crystal; symmetry; method; remark; calculated absorption onset energy minus bandgap [eV]; direct absorption edge (α = 10 μm⁻¹) [eV]; direct contribution to the absorption coefficient at 589 nm [per μm]; ideal solar cell efficiency η (thickness L = 0.5 μm, direct absorption) [%]
LaTiOSe₂; C2/m; r²SCAN shifted to the HSE06 gap; -; 0.48; 1.86; 12; 19.0
grumiplucite (Bi₂HgS₄); -; r²SCAN shifted to the HSE06 gap+SOC; -; 0.39; 2.15; 8.7; 21.3
Fr4CdBi2; R-3m; r²SCAN+rVV10 shifted to the HSE06 gap; -; 0.80; 2.01; 13; 9.2
Ag₂MgSiSe₄; I4̄2m; r²SCAN+rVV10 shifted to the HSE06 gap; -; 0.07; 3.23; 2.2; 22.5
TlSc₂I₆; C2/m; r²SCAN+rVV10 shifted to the HSE06 gap; -; 0.19; 1.48; 0.21; 23.8
(I₂)(AsF₆); C2/m; r²SCAN+rVV10 shifted to the HSE06 gap; -; 0.43; 2.40; 0.29; 14.8
AgScP2Se6; P-31c; r²SCAN+rVV10 shifted to the HSE06 gap; -; 0.11; 2.60; 0.00; 12.1
C₁₆H₈F₆O₆S₂; P1̄; r²SCAN+rVV10 shifted to the HSE06 gap; -; 0.01; 2.55; 0.00; 10.9
La₃NTe₃; C2/m; r²SCAN+rVV10 shifted to the HSE06 gap; -; 0.33; 2.70; 1.5; 17.0
AgInI₂; C2/m; r²SCAN+rVV10 shifted to the HSE06 gap; -; 0.08; 3.04; 0.00; 13.7
Ca₅NbN₅; Pbcm; r²SCAN shifted to the HSE06 gap; -; 0.29; 3.38; 0.00; 7.0
RuMo₂Te₄; P1̄; r²SCAN+rVV10 shifted to the HSE06 gap; -; 0.08; 0.98; 37; 9.0
HgAsP; R3m; r²SCAN+rVV10 shifted to the HSE06 gap; -; 0.70; 1.70; 45; 13.0
Dy₂SnS₅; Pbam; r²SCAN shifted to the HSE06 gap; 4f levels left out; 0.58; 2.46; 3.3; 20.7
Ba₄BiAsBr₂; P2/m; r²SCAN+rVV10 shifted to the HSE06 gap; -; 0.14; 2.03; 11; 29.3
MgSc₂HfN₄; P2/m; r²SCAN shifted to the HSE06 gap; -; 1.16; 2.18; 6.2; 10.1
Ba₂Ca₂Sb₂O; I4/mmm; r²SCAN+rVV10 shifted to the HSE06 gap; -; 0.02; 2.52; 6.9; 29.9
Ge; Pbcm; r²SCAN shifted to the HSE06 gap; -; 0.60; 1.92; 18; 16.9
Cs₂CaCd₂Se₄; C2/m; r²SCAN+rVV10 shifted to the HSE06 gap; -; 0.13; 3.99; 0.00; 9.7
LaNbPt₂Sn₂; Pmn2₁; r²SCAN shifted to the HSE06 gap; -; 0.24; 1.54; 65; 23.9
Ba₆AsP₃; R3; r²SCAN+rVV10 shifted to the HSE06 gap; -; 0.27; 2.12; 8.7; 24.7
SrBiSe₃; P2₁2₁2₁; r²SCAN+rVV10 shifted to the HSE06 gap; -; 0.22; 1.84; 28; 25.3
FeV₂O₆; C2/m; r²SCAN+U shifted to the HSE06 gap; -; 0.19; 3.44; 0.73; 16.8
Ba3Sr3Bi2N2; P63/mmc; r²SCAN+rVV10 shifted to the HSE06 gap; -; 0.14; 1.88; 14; 30.0
Mg2HfTiN4; P2/m; r²SCAN shifted to the HSE06 gap; -; 0.92; 2.98; 0.55; 13.9
Mg2Ga2Te5; P-3m1; r²SCAN+rVV10 shifted to the HSE06 gap; -; 0.63; 2.29; 7.2; 16.2
Ba2RuO2Se2; C2/m; r²SCAN shifted to the HSE06 gap; -; 0.29; 2.48; 6.1; 18.4
AgIn₂SbTe₂; Cmc2₁; r²SCAN+rVV10 shifted to the HSE06 gap; -; 0.10; 1.45; 26; 12.5
Cs₂CdPH; P2₁/m; r²SCAN+rVV10 shifted to the HSE06 gap; -; 0.05; 2.55; 0.00; 14.6
RbGdTe₂; R3̄m; r²SCAN+rVV10 shifted to the HSE06 gap; -; 0.29; 2.79; 0.11; 14.7
CsAgSe₄; P2₁2₁2₁; r²SCAN+rVV10 shifted to the HSE06 gap; -; 0.06; 2.27; 0.00; 19.5
RbAuI₂Br; C2/m; r²SCAN+rVV10 shifted to the HSE06 gap; -; 0.06; 1.05; 32; 21.7